Crystal  System  Functional  Remark  Core-level Cu 2p3/2 binding energy (from the Fermi level, calibrated to one measured line) [eV]  Core-level Cu 2p3/2 binding-energy shift (relative to the substrate's own line) [eV]
clean Cu(111)  surface Cu atom (bonded to 9 Cu, and to Sb of the adsorbate; level with the adsorbate-free surface's top heavy atom; one of 3 alike) beside intact adsorbed SbMe3, surface coverage 1.14 nm⁻²  RPBE ΔSCF on r²SCAN+rVV10 geometries  its lab check passed, but had no case like this  932.85  0.04